Calculated properties

Crystal	Symmetry	Method	Calculated band gap [eV]
ZnGa<sub>2</sub>Se<sub>2</sub>Te<sub>2</sub>	P1, #1	DFT-LDA	1.13